Compound & Space group & Functional & Remark & E_form [eV/atom] & experimental value \\
\hline
VNi & P4/nmm & r2SCAN-L & - & -0.17 & - \\
Co2Pt3Ni2 & I4mm & HSE06 hybrid DFT & doubtful: the cell isn't fully relaxed & -0.29 & - \\
RuCo5 & P-62m & r2SCAN meta-GGA & - & 0.10 & - \\
Mn2N & Pnnm & DFT (PBEsol) & - & -0.43 & - \\
ScAl2Ga6 & P6/mmm & MACE-MPA-0 (machine-learned potential) & doubtful: it relaxed to a cell whose proportions differ from the given one's by over 8% & -0.11 & - \\
AlNbC2 & P4/mmm & r2SCAN meta-GGA & - & -0.18 & - \\
CoAl & R-3m & DFT (PBEsol) & - & -0.25 & CoAl (cubic, Pm-3m): formation enthalpy = -110.5 kJ/mol (298 K) \\
Ti5Zn2Al & I4/mmm & r2SCAN+SOC & doubtful: it includes the strain energy of another functional's geometry & -0.26 & - \\